Calculated properties

crystal, space group, system, theory, remark, result
Ag1 Ge1 In1 S4, I-4, -, B1WC, -, calculated widest gap near the Fermi level 2.647 eV; calculated gap between filled and empty levels 2.647 eV
Au2 Cu1, P-62m, "neutral vacant copper site (VCu) (site 2 of 2), 27-atom cell, Au-rich", r²SCAN, -, defect formation energy 0.3 eV
TaFeP, Pnma, -, PBEsol+DMFT, -, largest lasting moment of a d shell in the paramagnet 0.071 μB; largest instantaneous moment of a d shell 1.660 μB; mass enhancement of the quasiparticles 1.208
Ba1 Ni4 O8, R-3m, "tungsten substituting for nickel (WNi) (site 1 of 2), 6.25% W", r2SCAN+rVV10, "doubtful: the average over energy may be far from the value at the Fermi level itself, and can even change the other way", density of states within about 0.4 eV of the Fermi level 0.242 states/eV per atom; spin polarisation near the Fermi level 73.01 %
GeSi2O6, C2/c, "(001) surface, 9.0 Å film", vdW-DF3-opt1, -, ionization potential 8.4 eV
Nb2 O6 Sc1(010) slab, P21/c, 4.8 Å film, PBEsol, -, density of states within about 0.2 eV of the Fermi level 0.397 states/eV per atom
Cr1 V4 W3(110) slab, P4/mmm, 6.4 Å film, HISS, doubtful: it includes the strain energy of another functional's geometry, surface energy 3.5 J/m²
Cu2FeAlO4, P-3m1, "(10-10) surface, 4.9 Å film", PBEsol, "doubtful: the run may have ended in a false, metastable or unconverged electronic or spin state", net moment 0.4 μB per atom
Ga2 Pd1 Sr1, R-3m, -, mBEEF, -, density of states within about 0.2 eV of the Fermi level 0.738 states/eV per atom; mean Fermi velocity 4.751 10⁵ m/s
Sn1 Ti5, -, "film with its surfaces parallel to the (100) planes, about 8 Å thick", HSE06, -, work function 4.0 eV
Pb6 S1 Se4 Te1, Cm, -, MACE-MPA-0 (machine-learned potential), -, bulk modulus 43 GPa
Np1 Se1, Fm-3m, -, HSE06, -, net moment 2.1 μB per atom
ε-TiO, -, "magnesium substituting for titanium (MgTi) (6-fold site), 1 in 18", PBEsol, -, substitution energy 0.9 eV
VWB4, Pmmm, -, rev-vdW-DF2, -, density of states within about 0.4 eV of the Fermi level 0.481 states/eV per atom
Cu1 La2 Rh4 Sn3, P-4m2, "neutral vacant lanthanum site (VLa), 30-atom cell", HSE06, -, density of states within about 0.4 eV of the Fermi level 0.425 states/eV per atom
Pd2Zn5, P4/mbm, "(100) surface, 4.4 Å film", PBEsol, -, work function 4.2 eV